Computed values

We ran HSEsol+SOC on Pt8Cu3Ag (P-4m2, tetragonal) (remark: doubtful: it includes the strain energy of another functional's geometry) and found that its E_mix (ref. Pt2Ag and Pt2Cu, both Fd-3m) is 2.384 meV atom⁻¹.